Calculated properties

## CuBe2O3 (space group P42/mmc)
PBEsol with ACBN0's U's results
average p-shell U value of the most electronegative anion from the ACBN0 functional: 6.4 eV

## SiS2 (space group Pna21)
r²SCAN+rVV10 results
magnetic moment per atom: 0.00 μ_B/atom

## KNbO2F (space group P4/mmm)
DFT-r2SCAN results
shear modulus μ: 79 GPa
elastic modulus: 201 GPa

## Pr6OsTe2 (space group P-62m)
r²SCAN+rVV10 results
remark: 4f moments left out
magnetic moment per atom: 0.00 μ_B/atom